First-principles data

Within r²SCAN shifted to the HSE06 gap, BaSc(AsO₄)₂ [C2/m] is found to have a refractive index at long wavelengths of 1.78, an electronic permittivity of 3.17, a refractive index at 589 nm of 1.86, a birefringence at long wavelengths of 0.237, a birefringence at 589 nm of 0.370 and a Abbe number of 10.

Ca₂MgRhO₆ [C2/m] was studied in r²SCAN shifted to the HSE06 gap, where its refractive index at long wavelengths equals 2.98, its electronic permittivity equals 8.89, its refractive index at 589 nm equals 3.04, its birefringence at long wavelengths equals 0.177, its birefringence at 589 nm equals 0.246 and its onset of direct absorption at 1 per μm equals 1.43 eV.

C₁₂H₁₉NO₂ [Cc] was studied in r²SCAN+rVV10 shifted to the HSE06 gap, where its refractive index at long wavelengths equals 1.66, its electronic permittivity equals 2.74, its refractive index at 589 nm equals 1.67, its birefringence at long wavelengths equals 0.074, its birefringence at 589 nm equals 0.080 and its Abbe number equals 61.

Within r²SCAN+U shifted to the HSE06 gap, ferrous pyrophosphate [P1̄] is found to have a refractive index at long wavelengths of 1.73, an electronic permittivity of 2.98, a refractive index at 589 nm of 1.74, a birefringence at long wavelengths of 0.030, a birefringence at 589 nm of 0.033 and a Abbe number of 55.

Ba2AgP [R-3m] was studied in r²SCAN+rVV10 shifted to the HSE06 gap, where its refractive index at long wavelengths equals 3.03, its electronic permittivity equals 9.15, its refractive index at 589 nm equals 4.15, its birefringence at long wavelengths equals 0.018, its birefringence at 589 nm equals 0.248 and its onset of direct absorption at 1 per μm equals 1.27 eV.

SrY2PtO6 [P21/c] was studied in r²SCAN shifted to the HSE06 gap, where its refractive index at long wavelengths equals 2.07, its electronic permittivity equals 4.30, its refractive index at 589 nm equals 2.13, its birefringence at long wavelengths equals 0.028, its birefringence at 589 nm equals 0.026 and its Abbe number equals 29.

RbPd2H [Fd-3m] was studied in r²SCAN shifted to the HSE06 gap, where its refractive index at long wavelengths equals 3.06, its electronic permittivity equals 9.38, its refractive index at 589 nm equals 4.53, its onset of direct absorption at 1 per μm equals 1.61 eV, its calculated onset above band gap equals 0.40 eV and its onset of direct absorption at 10 per μm equals 2.17 eV.

Within r²SCAN+rVV10 shifted to the HSE06 gap, TbSeI [Pmmn] is found to have a refractive index at long wavelengths of 2.29, an electronic permittivity of 5.25, a refractive index at 589 nm of 2.44, a birefringence at long wavelengths of 0.105, a birefringence at 589 nm of 0.155 and a Abbe number of 11.

Within r²SCAN shifted to the HSE06 gap, RbGd(SO4)2 [P2/c] is found to have a refractive index at long wavelengths of 1.57, an electronic permittivity of 2.47, a refractive index at 589 nm of 1.58, a birefringence at long wavelengths of 0.036, a birefringence at 589 nm of 0.037 and a Abbe number of 96.

Within r²SCAN+rVV10 shifted to the HSE06 gap, Ba₆RhAs₂Br₃ [C2/m] is found to have a refractive index at long wavelengths of 2.61, an electronic permittivity of 6.83, a refractive index at 589 nm of 3.69, a birefringence at long wavelengths of 0.116, a birefringence at 589 nm of 0.687 and an onset of direct absorption at 1 per μm of 2.02 eV.

Er₃NiGaS₇ [P6₃] was studied in r²SCAN shifted to the HSE06 gap, where its refractive index at long wavelengths equals 2.50, its electronic permittivity equals 6.25, its refractive index at 589 nm equals 2.63, its birefringence at long wavelengths equals 0.050, its birefringence at 589 nm equals 0.080 and its Abbe number equals 13.

K₃AgMg₂F₉ [C2/m] was studied in r²SCAN shifted to the HSE06 gap, where its refractive index at long wavelengths equals 1.48, its electronic permittivity equals 2.19, its refractive index at 589 nm equals 1.50, its birefringence at long wavelengths equals 0.055, its birefringence at 589 nm equals 0.066 and its onset of direct absorption at 1 per μm equals 2.96 eV.

C₇H₈BrNO₂ [P2₁/c] was studied in r²SCAN+rVV10 shifted to the HSE06 gap, where its refractive index at long wavelengths equals 1.77, its electronic permittivity equals 3.13, its refractive index at 589 nm equals 1.82, its birefringence at long wavelengths equals 0.193, its birefringence at 589 nm equals 0.215 and its Abbe number equals 23.

Within r²SCAN+rVV10 shifted to the HSE06 gap, Rb₂TlScBr₆ [R3̄] is found to have a refractive index at long wavelengths of 1.86, an electronic permittivity of 3.45, a refractive index at 589 nm of 1.92, a birefringence at long wavelengths of 0.037, a birefringence at 589 nm of 0.041 and a Abbe number of 19.

Within r²SCAN+rVV10 shifted to the HSE06 gap, TaPCl10 [P-1] is found to have a refractive index at long wavelengths of 1.91, an electronic permittivity of 3.65, a refractive index at 589 nm of 1.97, a birefringence at long wavelengths of 0.016, a birefringence at 589 nm of 0.020 and a Abbe number of 20.

TbBi2O4I [P4/mmm] was studied in r²SCAN shifted to the HSE06 gap, where its refractive index at long wavelengths equals 2.41, its electronic permittivity equals 5.83, its refractive index at 589 nm equals 2.56, its birefringence at long wavelengths equals 0.095, its birefringence at 589 nm equals 0.122 and its onset of direct absorption at 1 per μm equals 2.68 eV.

Tl₂Cu₂TeO₆ [C2/m] was studied in r²SCAN shifted to the HSE06 gap, where its refractive index at long wavelengths equals 2.29, its electronic permittivity equals 5.22, its refractive index at 589 nm equals 2.47, its birefringence at long wavelengths equals 0.182, its birefringence at 589 nm equals 0.267 and its onset of direct absorption at 1 per μm equals 2.81 eV.

Within r²SCAN shifted to the HSE06 gap, Na₃ZnH₅ [I4/mcm] is found to have a refractive index at long wavelengths of 1.77, an electronic permittivity of 3.12, a refractive index at 589 nm of 1.82, a birefringence at long wavelengths of 0.016, a birefringence at 589 nm of 0.017 and a Abbe number of 21.

PbCdI₂Br₂ [C2/m] was studied in r²SCAN+rVV10 shifted to the HSE06 gap, where its refractive index at long wavelengths equals 2.23, its electronic permittivity equals 4.98, its refractive index at 589 nm equals 2.35, its birefringence at long wavelengths equals 0.102, its birefringence at 589 nm equals 0.126 and its Abbe number equals 14.

Cs2HfCl2F4 [C2/m] was studied in r²SCAN+rVV10 shifted to the HSE06 gap, where its refractive index at long wavelengths equals 1.60, its electronic permittivity equals 2.56, its refractive index at 589 nm equals 1.61, its birefringence at long wavelengths equals 0.070, its birefringence at 589 nm equals 0.076 and its Abbe number equals 60.

NaBaBiHfO₆ [F4̄3m] was studied in r²SCAN shifted to the HSE06 gap, where its refractive index at long wavelengths equals 2.03, its electronic permittivity equals 4.11, its refractive index at 589 nm equals 2.09, its Abbe number equals 23, its onset of direct absorption at 1 per μm equals 3.95 eV and its calculated onset above band gap equals 0.82 eV.

Within r²SCAN+rVV10 shifted to the HSE06 gap, LiH₂Cl [Amm2] is found to have a refractive index at long wavelengths of 1.44, an electronic permittivity of 2.08, a refractive index at 589 nm of 1.46, a birefringence at long wavelengths of 0.042, a birefringence at 589 nm of 0.043 and a Abbe number of 54.

C₁₈H₂₄O₂ [P1̄] was studied in r²SCAN+rVV10 shifted to the HSE06 gap, where its refractive index at long wavelengths equals 1.76, its electronic permittivity equals 3.11, its refractive index at 589 nm equals 1.82, its birefringence at long wavelengths equals 0.330, its birefringence at 589 nm equals 0.398 and its Abbe number equals 16.

C₁₈H₁₆Br₂N₄ [P2₁/c] was studied in r²SCAN+rVV10 shifted to the HSE06 gap, where its refractive index at long wavelengths equals 2.04, its electronic permittivity equals 4.17, its refractive index at 589 nm equals 2.31, its birefringence at long wavelengths equals 0.960, its birefringence at 589 nm equals 1.483 and its onset of direct absorption at 1 per μm equals 2.89 eV.